crystal	space group	theory	remark	result	expt.
wurtzite InP	P63mc	PET-OMat-S (machine-learned potential)	-	isotropic shear modulus μ (Hill approximation) 31.44 GPa; Hill Young's modulus EH 79.78 GPa; elastic stiffness constant C11 102.1 GPa; elastic stiffness constant C12 41.34 GPa; elastic stiffness constant C13 27.71 GPa; elastic stiffness constant C33 120.0 GPa	InP (F-43m): shear modulus = 34 GPa; InP (zincblende, F-43m): Young's modulus = 92 GPa (single crystal, 300 K, any direction within (111) plane, derived from measured elastic constants, ultrasound velocity)
AuGa2	Fm-3m	PET-MAD-S 1.6 (machine-learned potential)	-	isotropic shear modulus μ (Hill approximation) 18.90 GPa; Hill Young's modulus EH 52.91 GPa; elastic stiffness constant C11 102.2 GPa; elastic stiffness constant C12 80.71 GPa; elastic stiffness constant C44 27.59 GPa; Poisson's ratio from the Hill-averaged bulk and shear moduli 0.400	-
ordered InP0.6As0.4	I-4m2	DFT (PBE)	doubtful	isotropic shear modulus μ (Hill approximation) 27.54 GPa; Hill Young's modulus EH 70.43 GPa; elastic stiffness constant C11 96.01 GPa; elastic stiffness constant C12 23.32 GPa; elastic stiffness constant C13 40.46 GPa; elastic stiffness constant C33 77.45 GPa	-
Mn4SSeTe2	R3m	MACE-MPA-0 (machine-learned potential)	-	isotropic shear modulus μ (Hill approximation) 14.73 GPa; Hill Young's modulus EH 38.96 GPa; elastic stiffness constant C11 60.07 GPa; elastic stiffness constant C12 26.30 GPa; elastic stiffness constant C13 23.33 GPa; elastic stiffness constant C33 62.99 GPa	-